First-principles data

compound  symmetry  case  functional  remark  V/N [Å^3/atom]
MgS6Zn5  P3m1  -  PBEsol  -  20
ordered ZnS0.25Se0.75  P-6m2  -  LDA  doubtful: it relaxed to a cell whose proportions differ from the given one's by over 8%  21
ordered Hf0.5Zr0.5C  R-3m  uniaxially strained by -3.6% along [1-100]  PBE  -  13
Al3La2LuS9  Cmmm  6 GPa  PBE  -  19